Simulation summary

Q: What does rev-vdW-DF2 give for the BBB/Mo(110) adsorption system?
A: The Bader charge on the adsorbate (net) is -1.46 e, the work-function difference between the surface with and without the adsorbate, one adsorbate per 1.12 nm² is 0.25 eV and the highest-frequency harmonic mode of the adsorbate is 1006 cm⁻¹.

Q: What does r2SCAN ΔSCF on r2SCAN+rVV10 geometries give for a surface Co atom (bonded to 9 Co, and to O of the adsorbate; 0.2 Å above the adsorbate-free surface's top heavy atom) beside intact adsorbed MeOH on adsorbate-free Co(0001) (at a coverage of 1.19/nm²) (remark: about the mean of a spin-split line)?
A: The binding energy offset of the cobalt 2p3/2 photoemission peak from the substrate's own peak is -0.10 eV, the initial-state component of the Co 2p3/2 binding energy shift with respect to the substrate line is -0.16 eV and the final-state relaxation term in BE(Co 2p3/2) − BE(substrate Co 2p3/2) is 0.06 eV.

Q: What does scalar-relativistic ωB97M-V give for an isolated pair of neutral Si and Os atoms (lowest electronic state found, head-on collision, by centre-of-mass energy) (remark: not checked against measurements)?
A: The closest-approach distance at 1000 eV is 0.567 Å and the closest-approach distance at 3000 eV is 0.3977 Å.

Task: estimate the PBE0-D3(BJ)//ωB97X-D3(BJ) result for the gas-phase dissociative electron attachment e⁻ + As(OH)2 → As(OH)⁻ + OH (remark: not checked against measurements).
Answer: 0 K thermochemical limit for the reaction 2.71 eV

Q: What does rev-vdW-DF2 give for BHN(C(CH3)(NCH(CH3)2))(CH(CH3)2)* → BN(C(CH3)(NCH(CH3)2))(CH(CH3)2)* + H* on Cu(111)?
A: The B–H distance in the transition state, breaking bond is 1.76 Å, the rigid-slab imaginary frequency at the first-order saddle point, given as a positive number is 640 cm⁻¹, the q_ads(TS), net Bader charge is -0.19 e and the ZPE correction to Ea,fwd is -0.12 eV.

Q: What does rev-vdW-DF2//r2SCAN+rVV10 give for the reaction [C2F3O2]* + HfCl4 → Cl* + [C2F3O2]HfCl3 at a full inhibitor layer of CF3COOH (bound by CF3COOH + NH2* → C2O2F3* + NH3; 3.4 per nm²), less one molecule per cell, on non-crystalline Si3N4 with 4.3 surface NH2 and 4.3 surface NH per square nanometer (1.16 nm² supercell) (remark: not checked against measurements; its edge-sharing tetrahedra may be unusually reactive; one patch of a glass that a learned potential made; the slab has a lower form)?
A: The transition-state energy relative to the separated reactants is 1.08 eV, the activation barrier from the adsorbed state is 1.86 eV, the reaction energy with the products still adsorbed, referenced to the separated reactants is 0.19 eV and the E(separated products) − E(separated reactants) is 0.34 eV.

Q: What does r2SCAN+rVV10 give for tetragonal (P42/nmc) HfO2 with Ti on 6.25% of the cation sites (clamped to the polar phase's (111) plane at +3% biaxial strain, in its own lowest orientation, one quasi-random Hf30Ti2O64 cell) (remark: not checked against measurements; the tetragonal cell is distorted, and is tetragonal only on average)?
A: The mean electronic dielectric constant is 4.78.

Q: What does r2SCAN+rVV10 give for perovskite-phase CaTiO3 with Zr occupying 1 of the Ti sites in 8 formula units (stress-free, space group P1, pseudocubic axes a ≤ b ≤ c) (remark: not checked against measurements; the cell is polar, so this may be a frozen ferroelectric's response; includes local shifts around the defects)?
A: The ionic polarisation using formal charges is 7.7 μC cm⁻².

Q: What does r2SCAN with a full core hole give for an O atom (neighbours Zn at 1.95 Å (which has 4 O), Zn at 2.12 Å (4 O), In at 2.13 Å (5 O), In at 2.15 Å (5 O)) in amorphous oxide of In and Zn in the atomic ratio 1:3 (melt-quench model no. 3, without defects, 1 eV smearing, energy calibration from the experimental ZnO peak position) (remark: such values missed their lab check; a learned potential made the glass)?
A: The leading-edge position of the O K-edge XAS at σ_abs = 0.25 Mb is 531.68 eV, the absorption-weighted mean photon energy ⟨E⟩ at the O K edge from 528 to 548 eV is 538.54 eV, the O K-edge XANES peak energy (peak 1 of 3) is 533.3 eV, the O K-edge XAS peak position (peak 2 of 3) is 535.0 eV and the O K-edge XAS peak energy E_peak (3rd of 3) is 537.3 eV.

Q: What does HSE06 hybrid DFT give for Al on La's site in hexagonal La2O3 in P-3m1 (charge +1, spin 1/2, about Cs symmetry, nucleus: O with 5 La at 2.67 to 2.80 Å and 4 O at 2.96 to 3.01 Å, with the most spin)?
A: The principal component of A(¹⁷O) with the smallest absolute value is 83.7 MHz, the ¹⁷O HFC principal value Aii (second largest in magnitude) is 84.3 MHz, the largest-magnitude principal value of the ¹⁷O hyperfine tensor is -293 MHz and the core spin-polarisation contribution to A_iso(¹⁷O) is 108 MHz.

Task: estimate the PBE0-D3(BJ)//ωB97X-D3(BJ) result for gaseous [CuH]2 (name: copper monohydride dimer) (remark: not checked against measurements; the double hybrid and the other functionals disagree).
Answer: ionisation energy (vertical) 8.26 eV

Task: estimate the optB88-vdW//rev-vdW-DF2 result for a (100) slab of Rh2Si in Pnma (outer planes as cut: Rh/Si/Si/Rh at depths of 0.0/0.3/0.7/1.0 Å, axes: 5.5 × 3.9 × 7.4 Å) (remark: not checked against measurements).
Answer: γ_surf (at mid-range chemical potentials) 1.95 J m-2